crystal; symmetry; theory; result
CsUAs₂O₈; P3̄m1; r2SCAN+U shifted to the HSE06 gap; "refractive index extrapolated to infinite wavelength 1.69; ε∞ 2.85; n(589 nm) 1.72; zero-frequency electronic birefringence Δn(0) 0.049; 589 nm birefringence 0.053; V-number 31"
Cl₃AsF₆; P2₁/c; r2SCAN+rVV10 shifted to the HSE06 gap; "refractive index extrapolated to infinite wavelength 1.64; ε∞ 2.70; n(589 nm) 1.68; zero-frequency electronic birefringence Δn(0) 0.233; 589 nm birefringence 0.261; V-number 28"
Yb₂O₆S; C2/c; r2SCAN shifted to the HSE06 gap; "refractive index extrapolated to infinite wavelength 1.83; ε∞ 3.35; n(589 nm) 1.86; zero-frequency electronic birefringence Δn(0) 0.098; 589 nm birefringence 0.113; V-number 40"
Rb2AgAuBr6; I4/mmm; r2SCAN+rVV10 shifted to the HSE06 gap; "refractive index extrapolated to infinite wavelength 3.16; ε∞ 9.99; n(589 nm) 1.91; zero-frequency electronic birefringence Δn(0) 1.328; 589 nm birefringence 1.718; direct absorption edge (α = 1 μm⁻¹) 0.83 eV"